Simulation summary

tetragonal PoAlGaSe$_4$ in I-4 / BLYP / hole effective mass m$_h$* harmonically averaged over directions: 0.849 mₑ
monoclinic BeCd$_3$Te$_3$S in Cm / r²SCAN (remark: without LO-TO splitting) / ω$_{max}$(Γ): 498 cm^-1
PtAg3 in Pm-3m, +1% uniaxial strain along [001] / HSE06 / V/N: 16.9 Å³ per atom
rhombohedral BaPd$_2$Zn in R-3m / PBEsol / V/N: 22.6 Å³ per atom
trigonal AuGeP in P3m1 / HSE06 / Θ$_D$ (elastic): 204.5 K
tetragonal TaMo$_4$ in I4/m, under biaxial strain of +3.6% in the (001) plane / EAM (force field) / energy relative to the unstrained structure: 52.24 meV/atom / direction-averaged in-plane stress σ$_{ip}$ (positive for tension): 13.78 GPa
NbVCu8 in Cmmm / r²SCAN / volumetric mass density: 8.812 g/cm3 / average distance from each atom to its closest neighbor: 2.531 angstrom / a-axis length: 3.625 angstrom / unit cell dimension b: 18.76 angstrom / lattice parameter c: 3.614 angstrom / mean bond length between the Cu site and its 12 nearest neighbours: 2.572 angstrom
trigonal ordered ZrS$_{1.5}$Te$_{0.5}$ in P3m1 / LDA / wavenumber of the lowest-lying optical phonon at the Brillouin zone centre (negative if imaginary): 21.63 cm^-1
trigonal RhPd in P3m1 / rev-vdW-DF2 / density of electronic states g(E) within roughly 0.2 eV on either side of the Fermi level: 1.730 states/eV per atom / mean carrier speed at the Fermi energy: 2.743 10⁵ m/s
CdGeAsSb in Cc, +2% biaxial strain in the (100) plane / PBEsol / energy relative to the unstrained structure: 7.025 meV/atom / direction-averaged in-plane stress σ$_{ip}$ (positive for tension): 1.981 GPa
rhombohedral HfSi$_5$C$_6$ in R3, under biaxial strain of +1.5% in the (0001) plane / rMS-RPBEl / V/N: 11.5 Å³ per atom
tetragonal Cs$_2$TaSBr$_5$ in I4mm / PET-OMat-S+D3(BJ) (machine-learned potential) (remark: without LO-TO splitting) / ω$_{max}$(Γ): 464 cm^-1
rhombohedral ZnGeN$_2$ (zinc germanium nitride) in R-3m / r²SCAN / hole effective mass m$_h$* harmonically averaged over directions: 0.627 mₑ
rhombohedral CuInAl$_3$GaSe$_8$ in R3m / r²SCAN / formation energy per atom: -0.78 eV/atom
tetragonal TiPt$_2$Ag in I4/mmm / r²SCAN (remark: without LO-TO splitting) / ω$_{max}$(Γ): 225 cm^-1
ZrNiSi2 in P4mm / r²SCAN / V/N: 15.1 Å³ per atom
tetragonal B2 La2 Ni1 Pt1 Rh4 in I4/mmm / r²SCAN+rVV10 / V/N: 15.2 Å³ per atom
HfZrS3Se in Cm / r²SCAN+D3(BJ) (remark: doubtful) / effective mass of electrons: 0.64 mₑ
monoclinic NaO$_2$Cl in C2/c, +1% axial strain in the [001] direction / DD-RSH-CAM / calculated minimum direct energy gap: 7.300 eV
monoclinic CoGe$_2$I$_6$ in C2/m / rVV10 / formation energy per atom: -0.59 eV/atom
tetragonal Sc$_2$PdAu in P4/mmm / r²SCAN / basal-plane resistivity scaling figure of merit (ρ$_{0λ}$): 8.719 10⁻¹⁶ Ω m² / ρ × λ parallel to the c axis: 8.248 10⁻¹⁶ Ω m²
NiCuZnAl in P4mm, on the lattice of PdCuZnAl / r²SCAN / phonon-induced electrical resistivity parallel to the basal plane at room temperature: 8.494 μΩ cm / ρ$_{ph}$(300 K) along c: 9.545 μΩ cm / electron-phonon coupling strength λ: 0.390 / conduction-electron mean free path at room temperature: 11.09 nm
orthorhombic As$_2$S$_3$ (arsenic trisulfide) in Pmn2$_1$, constrained to the P$_2$S$_3$ lattice / PET-MAD-S 1.6+D3(BJ) (machine-learned potential) (remark: without LO-TO splitting) / ω$_{max}$(Γ): 391 cm^-1
cubic MnPd$_2$In in Fm-3m, at 2.5 GPa / HSE06 (remark: without LO-TO splitting) / ω$_{max}$(Γ): 189 cm^-1